Crystal & Symmetry & Case & Method & Workfunction [eV] & experimental value \\
\hline
Ti2Ge3Si & C222_1 & (110)-oriented surface, top layer half a plane of Ge, then half a plane of Ge and 2 Ti & DFT-r2SCAN & 4.30 & - \\
Na2In & C2221 & (110) surface, ending in Na over Na and Na & DFT-r2SCAN & 2.49 & - \\
LaMg2Al9 & R-3m & (0001)-oriented surface, top layer half a plane of Mg, then Al & DFT-r2SCAN & 4.03 & - \\
La2Y2Sn2O & I4/mmm & (103)-oriented surface, top layer half a plane of Y, then La & DFT-r2SCAN & 2.43 & - \\
Sr2YRh4Sn3 & P-4m2 & (101) surface, ending in half a plane of Sr over Sr and RhSn & DFT-r2SCAN & 2.51 & - \\
AgMnS2 & C2/m & (001)-oriented surface, top layer Ag, then S & DFT-r2SCAN & 3.87 & - \\
MnCo5Al4 & P4/mmm & (001)-oriented surface, top layer Co, then Al, Co, Al, Co, Al, Co and Al & DFT-r2SCAN & 4.38 & - \\
LaIrIn4 & Cmcm & (100) surface, ending in LaIrIn4 over LaIrIn4 & DFT-r2SCAN & 4.03 & - \\
La2YMg6 & P6/mmm & (0001)-oriented surface, top layer La2Y, then 6 Mg & DFT-r2SCAN & 2.56 & - \\
LaAuSn & P63mc & (10-12) surface, ending in Sn over Au and 2 La & DFT-r2SCAN & 3.72 & - \\
eta-carbide-type Ti4Cu2O & - & (111)-oriented surface, top layer 3 Ti, then TiO3 & DFT-r2SCAN & 3.47 & - \\
Heusler Co2ZrSn & - & (111)-oriented surface, top layer half a plane of Co, then Zr & DFT-r2SCAN & 3.83 & - \\
magnetite (triiron tetraoxide) & - & (110)-oriented surface, top layer half a plane of FeO2, then Fe2O2 & DFT-r2SCAN & 4.96 & Fe3O4 (magnetite, Fd-3m): work function = 5.2 eV (approximate value) \\
C1b MnPtSn & - & (111)-oriented surface, top layer Sn, then Pt & DFT-r2SCAN & 4.49 & - \\
Th2Ag & I4/mcm & (110)-oriented surface, top layer half a plane of Th, then 2 Th & DFT-r2SCAN & 3.12 & - \\
Ti9O2N4 & P-3c1 & (0001)-oriented surface, top layer half a plane of O, then 3 Ti & DFT-r2SCAN & 4.57 & - \\
DyPtP & P-6m2 & (10-10)-oriented surface, top layer P, then Pt & DFT-r2SCAN & 5.64 & - \\
LuCu2Si2 & I4/mmm & (001)-oriented surface, top layer 2 Cu, then Si & DFT-r2SCAN & 4.18 & - \\
NiCu3 & Pm-3m & (110)-oriented surface, top layer 2 Cu, then NiCu & DFT-r2SCAN & 4.62 & - \\
Rh5Ga2As & Pbam & (201)-oriented surface, top layer RhGa, then Rh & DFT-r2SCAN & 4.77 & - \\
L21 MgNi2Sn & - & (111)-oriented surface, top layer Ni, then Sn & DFT-r2SCAN & 4.40 & - \\
hexagonal pentavanadium trisilicide & - & (0001)-oriented surface, top layer half a plane of V, then V3Si3 & DFT-r2SCAN & 3.68 & - \\
CaLa5In3 & P-62m & (10-10)-oriented surface, top layer La2In, then CaLaIn & DFT-r2SCAN & 3.20 & - \\
Ba6Ru3O14 & P3 & (10-10) surface, ending in O over O and BaO & DFT-r2SCAN & 3.12 & - \\